Mg4OsN4 [P-43m] by DFT-PBE (remark: doubtful) -> magnetic moment 0.19 μ_B/atom